Ge5S2SeTe2 (Cm), (010) surface, 7.9 Å film by hybrid DFT (HSE06) (remark: doubtful: it includes the strain energy of another functional's geometry) => surface energy γ 0.10 J/m2